| crystal | symmetry | system | theory | electron effective mass m* [mₑ] |
|---|---|---|---|---|
| ordered In₁.₅Ga₀.₅O₃ | R32 | ε_biax = +2.25% in the (101̄0) plane | rSCAN | 0.19 |